## bare Ru(0001), TiCl4 adsorbed on a full inhibitor layer of bis(dimethylamino)dimethylsilane (bound by SiMe2(NMe2)2 → SiC6H17N2* + ½ H2; 1.9 per nm²), less one molecule per cell,, 1.57 nm² cell
optB88-vdW//r2SCAN+rVV10 results
remark: not checked against measurements
energy of molecular adsorption, with negative values meaning bound: -3.05 eV

## a-SiO₂ (4.1 OH/nm²), tricarbonyl(1,3-cyclohexadiene)ruthenium adsorbed on a full inhibitor layer of acetic acid (bound by AcOH + OH* → C2H3O2* + H2O; 3.4 per nm²), less one molecule per cell,, 1.45 nm² cell
HSE06-D3(BJ)//r2SCAN+rVV10 results
remark: not checked against measurements; one patch of a glass that a learned potential made; the slab has a lower form
energy of molecular adsorption, with negative values meaning bound: -0.70 eV